According to r2SCAN, neutral interstitial Zn in Mg3Cd3Zn2S8 (P-4) (32 atoms/cell) has a maximum host-atom displacement Δr_max of 0.226 angstrom.
At the optB88-vdW level, the FePt2Ni2 (11-20) surface (R3m) (film 9.3 angstroms in thickness) shows a workfunction of 4.55 eV.
At the HSEsol+SOC level, the Ba2AuP (11-20) surface (R-3m) (film 18.5 angstroms in thickness) shows an electron affinity χ of 2.65 eV.
At the PET-OMat-S (machine-learned potential) level, the neutral H interstitial in Hf6N5 (C2/m) (supercell of 33 atoms, under nitrogen-rich conditions) shows a formation energy E_f of -0.16 eV.
At the PBEsol level, the Co2Pd2Ni3 (100) surface (Imm2) (film 3.9 angstroms in thickness) shows a surface energy γ of 2.40 J m⁻².
According to PBEsol, the SrPtWO6 (11-20) surface (P312) (film 7.9 angstroms in thickness) (remark: doubtful: a missing or small moment may come from starting with too little spin, or none) has a workfunction of 5.91 eV.
At the PET-MAD-S 1.6 (machine-learned potential) level, the Ga3Al2As3Sb2 (010) surface (Cm) (film 8.3 angstroms in thickness) shows a surface energy γ of 0.66 J m⁻².
According to r2SCAN, a Ga-on-Pt substitution in Cu3Au-type MnPt3 (1 out of 24) has a density of states within about 0.4 eV of the Fermi energy of 0.613 states/eV per atom, a spin polarization ratio near the Fermi energy of 17.15 %, a net spin magnetization integrated over the cell of 36.51 μ_B and a maximum atom-resolved spin moment of 4.159 μ_B.
At the r²SCAN+D3(BJ)-ATM level, a Ga-on-Al substitution in Zr3AlC2 MAX phase (1 out of 6) shows a substitutional energy of -0.34 eV.
At the r²SCAN+SOC level, a Hf-on-Ta substitution in TaRuPd2 (P4/mmm) (1 out of 8) shows a density of states within about 0.4 eV of the Fermi energy of 0.663 states/eV per atom.
At the LDA level, Sc substituting for Ti in L12 TiPd3 (Pm-3m) (25% Sc) (remark: doubtful: the average over energy may be far from the value at the Fermi level itself, and can even change the other way) shows a density of states within about 0.4 eV of the Fermi energy of 0.310 states/eV per atom.
According to HSEsol, a neutral Al vacancy in Sr3AlO4H (I4/mcm) (36-atom cell) has a computed width of the largest electronic gap close to E_F of 3.711 eV, a computed E_gap (HOMO-LUMO) of 1.536 eV, a net spin magnetization integrated over the cell of 3 μ_B and a maximum atom-resolved spin moment of 0.737 μ_B.
According to r2SCAN, the Y3Cu2 (100) surface (Cmmm) (film 8.9 angstroms in thickness) has a computed E_gap of 0.00 eV.
At the PBEsol level, the Rh2Ni3 (001) surface (Immm) (film 6.4 angstroms in thickness) shows a magnetic moment per atom of 0.56 μB/atom.
At the r2SCAN level, Mn3Al4 (I4/mmm) (remark: doubtful: the cells may be in different spin or electronic states, so their differences needn't come from the stated change) shows a density of states within about 0.4 eV of the Fermi energy of 0.545 states/eV per atom and a spin polarization ratio near the Fermi energy of 7.42 %.
At the r²SCAN+SOC level, the Y2HfN3 (110) surface (I4/mmm) (film 9.5 angstroms in thickness) shows a density of states within about 0.2 eV of the Fermi energy of 0.193 states/eV per atom.
At the PBEsol level, Pt substituting for Li in Na2Li2RuO4 (C2/m) (1 in 6) (remark: not the ground state) shows a net spin magnetization integrated over the cell of 6.994 μ_B and a maximum atom-resolved spin moment of 1.260 μ_B.
According to HSE06, the CsBH4 (001) surface (F-43m) (film 10.8 angstroms in thickness) has an electron affinity χ of 0.64 eV.
According to r²SCAN+rVV10, the wolframite-type MgMoO4 (110) surface (film 7.2 angstroms in thickness) has a VBM depth below vacuum of 7.61 eV.
At the r2SCAN level, an As-on-Te substitution in Hg3Se2Te (Cc) (1 out of 6) shows a substitutional energy of 1.03 eV.
According to HSE06, Cd2SnGeP3As (P1) has a computed E_gap of 1.16 eV.
According to r2SCAN, the Sr2YSbO6 (11-20) surface (R-3) (film 11.7 angstroms in thickness) has a surface energy γ of 1.30 J m⁻².
According to vdW-DF3-opt2, WMoS2Te2 (P21/m) has a density of states within about 0.4 eV of the Fermi energy of 0.327 states/eV per atom.
According to HSE06, Ta substituting for Hf in HfPtGa6 (R-3m) (25% Ta) has a density of states within about 0.4 eV of the Fermi energy of 0.228 states/eV per atom.
According to HSE06, the (10-10) surface of Sc3Ru2NiSn3 (P-62m) (6.4 Å film) (remark: doubtful: it includes the strain energy of another functional's geometry) has a surface energy γ of 1.69 J m⁻².
According to PBEsol, a Hg-on-In substitution (11-fold site) in Pt2In3 (P-3m1) (1 out of 18) has a density of states within about 0.4 eV of the Fermi energy of 0.252 states/eV per atom.
According to r2SCAN, the ZrW2MoN2 (110) surface (P4mm) (film 6.4 angstroms in thickness) has a workfunction of 3.85 eV.
At the AM05 level, the triclinic CuWO4 (100) surface (P-1) (film 4.6 angstroms in thickness) (remark: not the ground state; doubtful: it includes the strain energy of another functional's geometry) shows a surface energy γ of 2.82 J m⁻².
At the r2SCAN level, Sc3Hf2Ti3N8 (C2/m) shows a density of 7.216 g/cc, a nearest-neighbor distance averaged over all atoms of 2.191 angstrom, a lattice parameter a of 10.79 angstrom, a b-axis length of 6.245 angstrom, a unit-cell edge length c of 6.244 angstrom and a conventional unit cell angle β of 125.2 deg.
At the r2SCAN level, the neutral H interstitial in SrIn4Ga3 (P4/mmm) (32 atoms/cell) shows a density of states within about 0.4 eV of the Fermi energy of 0.316 states/eV per atom.
At the rev-vdW-DF2 level, a neutral Si vacancy (site 1 of 2) in TiMo2Si2C5 (R3m) (40-atom cell, from the pure elements) (remark: doubtful: it includes the strain energy of another functional's geometry) shows a formation energy E_f of 5.73 eV.
At the HSE06 level, Te substituting for P (site 6 of 6) in Ga4NP3 (Cm) (1 in 12) shows a computed width of the largest electronic gap close to E_F of 1.107 eV and a computed E_gap (HOMO-LUMO) of 0.000 eV.